Computed values

| Crystal | Case | Method | Remark | ΔEB(O 1s, initial state) with respect to the pristine-film O average [eV] | Defect-induced initial-state shift in the O 1s binding energy of the same atom [eV] |
|---|---|---|---|---|---|
| non-crystalline InGaZnO4 formed by cooling at 3 kelvin per picosecond | O atom (bonded to 1 Ga and 2 Zn; to 1 In, 1 Ga and 2 Zn without the defect; 3.43 Å from the defect) at an O vacancy (charge +2; the missing O was bonded to 1 In, 1 Ga and 1 Zn; nearest metals Zn at 2.3 Å, Zn at 2.8 Å, Ga at 3.0 Å, Ga at 3.0 Å and In at 3.2 Å) | r²SCAN | not checked against measurements; a learned potential made the glass; without the cell's charged background, about 0.2 eV higher per unit of positive charge; with the core hole its sign may differ | -0.15 | -0.48 |
| amorphous In-Ga-Zn-O (In:Ga:Zn = 1:2:1) | O atom (bonded to 1 In, 1 Ga and 1 Zn; 2.91 Å from the defect) at an O vacancy holding two H (charge +2; as one H on metal and a hydroxyl; the missing O was bonded to 1 Ga and 3 Zn; nearest metals Zn at 1.8 Å, Zn at 1.9 Å, Zn at 2.1 Å, Ga at 2.4 Å and In at 3.4 Å) | r²SCAN | not checked against measurements; a learned potential made the glass; without the cell's charged background, about 0.2 eV higher per unit of positive charge; with the core hole its sign may differ | 0.34 | 0.20 |
| amorphous In-Ga-Zn-O (In:Ga:Zn = 2:1:1) | O atom (bonded to 2 In, 1 Ga and 1 Zn; to 1 In, 1 Ga and 1 Zn without the defect; 3.90 Å from the defect) at interstitial H (charge +1; as a hydroxyl; nearest metals Zn at 2.5 Å, In at 2.6 Å, In at 2.7 Å, In at 2.9 Å and In at 3.2 Å) | r²SCAN | not checked against measurements; a learned potential made the glass; without the cell's charged background, about 0.2 eV higher per unit of positive charge; with the core hole its sign may differ | 0.30 | 0.06 |
| amorphous In-Ga-Zn-O (In:Ga:Zn = 1:3:2) | O atom (bonded to 1 In, 1 Ga and 1 Zn; 2.92 Å from the defect) at an O vacancy holding one H (charge +1; as H on metal; the missing O was bonded to 2 In, 1 Ga and 1 Zn; nearest metals Ga at 1.7 Å, In at 2.1 Å, In at 2.6 Å, Zn at 2.6 Å and Ga at 3.7 Å) | r²SCAN | not checked against measurements; a learned potential made the glass; without the cell's charged background, about 0.2 eV higher per unit of positive charge; with the core hole its sign may differ | -0.05 | 0.05 |